{"formula": "MgLa₂SiO₆", "sg": "I4/m", "xc": "DFT-HSE06", "atomic volume [A^3/atom]": 11.0}
{"formula": "MgCoCuO₄", "sg": "Imma", "case": "neutral missing oxygen atom (3-fold site), 28-atom host supercell", "xc": "r2SCAN+rVV10", "total magnetic moment per cell [Bohr magnetons]": 9.917, "maximum atom-resolved spin moment [Bohr magnetons]": 1.661}
{"formula": "Co2Ru4Ni6Cu3", "sg": "C2/m", "xc": "DFT-PBEsol", "magnetic moment [μ_B/atom]": 0.23}
{"formula": "ZrWSi", "sg": "Fmmm", "xc": "DFT-r2SCAN", "cell parameter a [Å]": 5.390, "unit-cell edge length b [Å]": 5.394, "length of lattice vector c [Å]": 14.28, "density ρ [g/cm³]": 9.701, "mean NN distance [Å]": 2.696, "mean interatomic distance between tungsten and its 8 nearest neighbouring atoms [Å]": 2.680}
{"formula": "IrCo", "sg": "P-3m1", "xc": "TM", "near-Fermi-level density of states (DOS, window half-width ≈ 0.2 eV) [states/eV per atom]": 0.951, "mean magnitude of the group velocity on the Fermi surface [10⁵ m/s]": 3.797, "near-EF spin polarization [%]": -1.17, "maximum atom-resolved spin moment [Bohr magnetons]": 1.717}
{"formula": "LaRhP", "sg": "I4₁md", "case": "substitutional carbon on the phosphorus site, site fraction 1/10", "xc": "SevenNet-0 (machine-learned potential)", "substitution energy [eV]": 2.67}
{"formula": "Zr₆IrSn₂", "sg": "P-62m", "xc": "N12", "near-Fermi-level density of states (DOS, window half-width ≈ 0.4 eV) [states/eV per atom]": 1.000}
{"formula": "Ba₃RaTe₄", "sg": "Pm-3m", "xc": "DFT-PBEsol", "εs": 13.1}
{"formula": "ScMoC2", "case": "(11-20) film, about 8 Å thick (on the ordered crystal's own axes), with Y for the outermost Sc", "xc": "HISS", "calculated energy band gap [eV]": 0.00}
{"formula": "Ta3Si", "sg": "I-4", "case": "(110) surface, 14.4 Å film", "xc": "r2SCAN+SOC", "work function [eV]": 3.87}
{"formula": "Zr₆Pb₂O", "sg": "P4/mnc", "xc": "r2SCAN+rVV10", "near-Fermi-level density of states (DOS, window half-width ≈ 0.4 eV) [states/eV per atom]": 0.640}
{"formula": "CuHg₂InSe₄", "sg": "Cm", "xc": "PBEsol+D3", "remark": "doubtful: it includes the strain energy of another functional's geometry", "ΔHf [eV atom⁻¹]": -0.26}
{"formula": "CoCu₆Al", "sg": "R-3m", "xc": "HISS", "calculated energy band gap [eV]": 0.00}
{"formula": "ordered YSc₁.₅In₀.₅N₃", "sg": "Pmm2", "case": "neutral missing scandium atom (site 3 of 3), 24-atom host supercell", "xc": "DFT-r2SCAN", "avg. 1NN radial relaxation around the defect (+ outward, − inward) [Å]": 0.237, "largest displacement of a host atom [Å]": 0.247}
{"formula": "gamma-Ni₂SiO₄", "case": "substitutional tungsten on the nickel site, 25% W-doped", "xc": "BEEF-vdW", "remark": "doubtful: the moment doesn't fit the electron count, so bands are partly filled on this k-mesh", "calculated occupied-unoccupied gap [eV]": 0.000}
{"formula": "AgGaP₂S₆", "sg": "C2", "xc": "DFT-r2SCAN", "me* [m₀]": 0.41}
{"formula": "Ba₂CaTaO₆", "sg": "C2/m", "xc": "DFT-r2SCAN", "cell parameter a [Å]": 10.40, "unit-cell edge length b [Å]": 5.999, "length of lattice vector c [Å]": 6.039}
{"formula": "Nb8Au", "sg": "I4/mmm", "xc": "DFT-HSE06", "near-Fermi-level density of states (DOS, window half-width ≈ 0.2 eV) [states/eV per atom]": 0.706}
{"formula": "Ti₃Se₂", "sg": "I4/mmm", "case": "substitutional tellurium on the selenium site, site fraction 1/10", "xc": "r2SCAN+D3(BJ)", "cell parameter a [Å]": 3.364, "length of lattice vector c [Å]": 16.50, "average distance from the impurity site to the 5 nearest atoms [Å]": 2.771, "volume change per atom [%]": 2.280}
{"formula": "NaAgF₂", "sg": "C2/m", "case": "(100) surface plane, 13.6 Å slab", "xc": "DFT-PBEsol", "CBM depth below vacuum [eV]": 3.84}
{"formula": "Mg₂CuAl", "sg": "P6₃/mmc", "case": "(11-20) surface plane, 10.9 Å slab", "xc": "vdW-DF", "work function [eV]": 3.63}
{"formula": "fluorite NpO₂", "case": "(110) surface plane, 7.5 Å slab", "xc": "DFT-PBEsol", "maximum atom-resolved spin moment [Bohr magnetons]": 2.586}
{"formula": "CuZrF₆", "sg": "C2/m", "xc": "DFT-r2SCAN", "atomic volume [A^3/atom]": 15.8}
{"formula": "SnPtS4", "sg": "P-3m1", "case": "neutral H interstitial, 36-atom cell", "xc": "TM", "remark": "doubtful", "total magnetic moment per cell [Bohr magnetons]": 0.035, "maximum atom-resolved spin moment [Bohr magnetons]": 0.004}
{"formula": "MgZrTa₂O₈", "sg": "P2", "case": "substitutional phosphorus on the oxygen site (site 2 of 4), site fraction 1/16", "xc": "DFT-PBEsol", "remark": "doubtful: differences from other cells or methods may come from unequal k-meshes, smearings or other settings", "maximum atom-resolved spin moment [Bohr magnetons]": 0.362}
{"formula": "ordered Ba₀.₅Sr₀.₅AgZn", "sg": "P-3m1", "case": "neutral missing strontium atom, 24-atom host supercell", "xc": "r2SCAN+SOC", "near-Fermi-level density of states (DOS, window half-width ≈ 0.4 eV) [states/eV per atom]": 0.619}
{"formula": "SrIn₂I₄", "sg": "C2/m", "case": "(001) surface plane, 16.4 Å slab", "xc": "DFT-HSE06", "calculated energy band gap [eV]": 3.25}
{"formula": "Y₅Si₃", "sg": "Fmmm", "case": "substitutional aluminum on the silicon site (10-fold site), site fraction 1/12", "xc": "DFT-r2SCAN", "remark": "doubtful: the cells may differ in a second way, such as a distortion that only some of them made, so their differences needn't come from the stated change", "average distance from the impurity site to the 10 nearest atoms [Å]": 3.235}
{"formula": "CsGaBr₄", "sg": "Pnma", "case": "(100) surface plane, 12.2 Å slab", "xc": "DFT-HSE06", "surface energy [J/m2]": 0.05}
{"formula": "FeCo₄Ge", "case": "(100)-oriented film, around 15 Å in thickness, indices relative to the ordered structure's axes, outermost Co exchanged for Ir", "xc": "HISS", "remark": "doubtful: the cells may be in different spin or electronic states, so their differences needn't come from the stated change", "magnetic moment [μ_B/atom]": 1.56}
{"formula": "Ta₂Ge", "sg": "Pnma", "case": "(100) surface plane, 10.2 Å slab", "xc": "DFT-HSE06", "remark": "doubtful: it includes the strain energy of another functional's geometry", "surface energy [J/m2]": 3.23}
{"formula": "Ta₃NbV", "sg": "C2/m", "case": "(100) surface plane, 19.8 Å slab", "xc": "DFT-PBEsol", "work function [eV]": 3.82}